First-principles data

Formula & Symmetry & System & observed & Theory & Result \\
\hline
Te1 Zr2 & P4/nmm, tetragonal & (001) face & - & DFT (PBEsol) & surface energy 0.21 J/m2 \\
Ca2 Rh2 Sn1 & P4/mbm, tetragonal & - & - & r2SCAN meta-GGA & density 6.25 g/cm³; energy above competing phases 85 meV/atom; cohesive energy 4.24 eV/atom; states at Fermi level 0.67 per eV per atom \\
O13 Ta4 Zn3 & P-1, triclinic & (011) face & - & r2SCAN meta-GGA & ionization potential 7.12 eV \\
N4 Si2 W1 & P6_3/mmc, hexagonal & - & - & HSE06 hybrid DFT & computed band gap 2.58 eV \\
Hf3TaC4 & Pm-3m & - & - & r2SCAN meta-GGA & magnetic moment 0.00 μB/atom \\
S8 Si3 Zr1 & P2_1, monoclinic & - & - & r2SCAN+rVV10 & computed band gap 1.57 eV \\
TiSi39C40 & Pm & - & - & r2SCAN meta-GGA & formation energy -0.29 eV/atom \\
Cd1 Ge1 Hg1 S4 & Pc, monoclinic & - & - & HSE06+D3 & formation energy -0.46 eV/atom \\
N1 Sc1 Ti1 & Cmmm, orthorhombic & - & - & r2SCAN meta-GGA & bulk modulus 168 GPa \\
Ga1 Os3 Sc2 & P6_3/mmc, hexagonal & - & - & r2SCAN meta-GGA & volume 16.5 Å³/atom \\
K5 Pd7 Sc5 Te19 & P3m1, trigonal & - & - & r2SCAN+rVV10 & density 5.96 g/cm³; energy above competing phases 52 meV/atom; cohesive energy 3.83 eV/atom; states at Fermi level 0.30 per eV per atom \\
Pd2Cu10AgAu11 & P-4m2 & (001) surface & - & RPBE & adsorption energy of O by RPBE 2.31 eV; adsorption energy of OOH by RPBE 4.23 eV; adsorption energy of O less that of OOH by RPBE -1.92 eV \\
Hf1 Lu1 N4 Ta1 & P2_1/c, monoclinic & - & - & r2SCAN meta-GGA & bulk modulus 229 GPa \\
FrPaO3 & Pm-3m & - & - & r2SCAN meta-GGA & density 9.41 g/cm³; energy above competing phases -122 meV/atom \\
copper(II) niobate (CuNb2O6) & Pbcn, orthorhombic & - & CuNb2O6 (phase not stated): band gap 1.9 eV & HSE06 hybrid DFT & computed band gap 3.18 eV \\
Ag3 As6 La3 Li1 Mg2 & P31m, trigonal & - & - & r2SCAN meta-GGA & density 5.84 g/cm³; energy above competing phases 23 meV/atom; cohesive energy 3.83 eV/atom; states at Fermi level 0.29 per eV per atom \\
BaCuSeF & P4/nmm & - & - & r2SCAN meta-GGA & magnetic moment 0.00 μB/atom \\
MgRh2Bi & P4/nmm & - & - & DFT (PBEsol) & formation energy -0.10 eV/atom \\
lanthanum oxytelluride (La2O2Te) & I4/mmm, tetragonal & (103) face & - & r2SCAN+rVV10 & ionization potential 3.69 eV \\
AlTiO3 & P-1 & - & - & r2SCAN+U & volume 9.6 Å³/atom \\
Ge2TeSe & Pmc21 & (013) surface & - & r2SCAN+rVV10 & surface energy 0.34 J/m2 \\
Sc2W5O2 & I4/mmm & - & - & r2SCAN+rVV10 & shear modulus 147 GPa; Young's modulus 372 GPa \\
MnTi2O6 & Pnnm & - & - & r2SCAN+U & bulk modulus 234 GPa \\
Na1 S2 Se2 Sn1 Sr4 & P2/c, monoclinic & neutral v_S defect & - & r2SCAN meta-GGA & change of the net moment by a vacancy 0.00 μB \\